formula & symmetry & case & theory & remark & result & experiment \\
\hline
Zr$_5$Te$_4$ & I4/m & zirconium-site cadmium (CdZr) (12-fold site), 1 out of 15 & PBEsol & - & substitution energy E$_{sub}$ 0.9 eV & - \\
AgYCa$_2$Se$_4$ & P2/m & selenium-site arsenic (AsSe) (next to 2 Ag, 3 Ca and 1 Y), 1 out of 16 & PBEsol & doubtful: the moment doesn't fit the electron count, so bands are partly filled on this k-mesh & net μ$_{spin}$ per cell 0.556 Bohr magnetons; largest local magnetic moment (spin contribution) 0.122 Bohr magnetons & - \\
Bi$_2$BaO$_6$ & P$\bar{3}$1m & - & LDA & doubtful & hole effective mass m$_h$* harmonically averaged over directions 4.194 m_e & - \\
GaAu$_2$Mn & Fm$\bar{3}$m & neutral gallium-site vacancy (VGa), calculated in a cell of 32 atoms & r2SCAN+rVV10 & - & DOS within ~0.4 eV of E$_F$ 0.348 states/eV per atom; spin polarization near the Fermi level -15.92 %; net μ$_{spin}$ per cell 34.29 Bohr magnetons; largest local magnetic moment (spin contribution) 4.333 Bohr magnetons & - \\
TiZn$_2$O$_4$ & Fd$\bar{3}$m & neutral titanium antisite on the zinc site (TiZn), calculated in a cell of 28 atoms & LDA & - & theoretical width of the largest electronic gap close to E$_F$ 2.980 eV; theoretical highest occupied to lowest unoccupied eigenvalue gap 0.000 eV & undoped TiZn2O4 (cubic inverse spinel, Fd-3m): optical gap 3.44 eV (direct Tauc plot, phase assigned within multiphase powder, diffuse reflectance Tauc plot) \\
AgAuMg$_2$ & Fm$\bar{3}$m & - & r²SCAN & - & average volume per atom 18 A^3/atom & - \\
BiInRb$_2$Br$_5$Cl & P1 & - & PET-MAD-S 1.6 (machine-learned potential) & - & frequency of the highest optical mode at Γ in the computed cell 186.3 cm-1; ΔH$_{mix}$ relative to Rb$_2$InBiCl$_6$ (R3) and Rb$_2$InBiBr$_6$ (R3) -0.324 meV per atom & - \\
Al$_2$Cu$_3$Au & I4$_1$/amd & - & EAM (force field) & - & stiffness matrix element C44 49.88 GPa; Poisson's ratio (Hill) 0.363 & - \\
Hg$_2$CdSSe$_2$ (100) surface & Cmc2$_1$ & 12.8 Å slab & Stillinger-Weber (force field) & - & specific surface energy 0.5 J/m^2 & - \\
UNCl & P4/nmm & (100) surface, 15.3 Å film & r²SCAN & doubtful: it includes the strain energy of another functional's geometry & specific surface energy 0.8 J/m^2 & - \\
Pd$_3$SrP & C2/m & palladium-site gold (AuPd) (12-fold site), 1 out of 18 & HSE12s & doubtful: it relaxed to a cell whose proportions differ from the given one's by over 8% & DOS within ~0.4 eV of E$_F$ 0.302 states/eV per atom & - \\
AlGaMgS$_3$Se & P1 & - & HSE06 & - & theoretical band-gap energy 3.8 eV & - \\